First-principles data

Li2FeCrO4 (space group P-4m2) | r2SCAN | mass per unit volume 4.37 g/cm3 | E_coh 4.99 eV per atom
orthorhombic LaCuGa (space group Pnma) | LDA | mean atomic volume 19.1 Å3/atom
rhombohedral Co2CrSbO6 (space group R3) | r2SCAN+U | E_form -1.71 eV per atom
monoclinic Sr2YWO6 (space group P2_1/c) | r2SCAN | mass per unit volume 6.49 g/cm3 | energy relative to competing phases 47 meV per atom | E_coh 6.38 eV per atom
blue gold (AuIn2), (1 1 1) surface plane | RPBE | RPBE activation energy for H2 dissociation from the gas phase 1.48 eV | transition-state energy ETS for dissociative adsorption of H2 with the RPBE functional 1.48 eV | RPBE dissociative adsorption energy of H2 (adjacent fragments) 1.08 eV
orthorhombic BaAg2SnS4 (space group I222) | HSE06 | theoretical band gap Eg 1.40 eV; vs experiment: band gap 1.77 eV (orthorhombic, single crystal)
hexagonal CaZn5 (space group P6/mmm) | r2SCAN | mean atomic volume 17.0 Å3/atom
orthorhombic V2PtB2 (space group Cmmm) | r2SCAN | mass per unit volume 10.16 g/cm3 | energy relative to competing phases 71 meV per atom | E_coh 6.21 eV per atom | N(EF) 0.55 per eV per atom
tetragonal Sr2CoFeO6 (space group I4/mmm) | r2SCAN+U | mean atomic volume 11.4 Å3/atom
tetragonal Na2BaTa2O7 (space group I4mm) | r2SCAN | total magnetic moment per atom 0.00 Bohr magnetons per atom
tetragonal CePd6Bi (space group P4/mmm) | a learned potential | energy difference E_alt − E_crystal for the most stable alternative structure found by a search (both relaxed solely with a machine-learning potential) -7 meV per atom
monoclinic Rb2SbBrCl4 (space group Cm) | HSE06 | theoretical smallest direct gap 4.30 eV